Computed values

- GeSiTi (C2/c, No. 15): PBE formation energy -0.47 eV atom⁻¹
- 1T-S2V: r²SCAN (remark: doubtful: it includes the strain energy of another functional's geometry) formation energy -1.01 eV atom⁻¹
- AgLi (I4_1/amd, No. 141): revPBE (remark: doubtful: it includes the strain energy of another functional's geometry) formation energy -0.22 eV atom⁻¹
- Ni2GeSi (Pmc21): PBE (remark: doubtful: it includes the strain energy of another functional's geometry) formation energy -0.34 eV atom⁻¹
- Ge3Pd5Pt (Amm2, No. 38): PBE (remark: doubtful: it includes the strain energy of another functional's geometry) formation energy -0.46 eV atom⁻¹
- Al2CuIr (P6_3mc, No. 186): revPBE (remark: doubtful: it includes the strain energy of another functional's geometry) formation energy -0.51 eV atom⁻¹
- wulfenite (PbMoO4) (I41/a): r²SCAN (remark: doubtful: it includes the strain energy of another functional's geometry) formation energy -2.02 eV atom⁻¹ [experiment: formation enthalpy -1051.9 kJ/mol (wulfenite, 298.15 K)]
- Cu8O2SSe (F-43m, No. 216): MACE-MPA-0 (machine-learned potential) formation energy -0.22 eV atom⁻¹
- AlInN6Sc2Y2 (P2/m, No. 10): revTPSS (remark: doubtful: it includes the strain energy of another functional's geometry) formation energy -1.29 eV atom⁻¹
- C3GeSi3Sn (Cm, No. 8): PBE+D3 (remark: doubtful: it includes the strain energy of another functional's geometry) formation energy 0.30 eV atom⁻¹
- Co2P (Pnma): PET-OMat-S (machine-learned potential) formation energy -0.53 eV atom⁻¹ [experiment: formation enthalpy -188 kJ/mol, or -0.6495 eV/atom (298 K)]
- Al3GaO6 (Cm, No. 8): PBEsol formation energy -2.83 eV atom⁻¹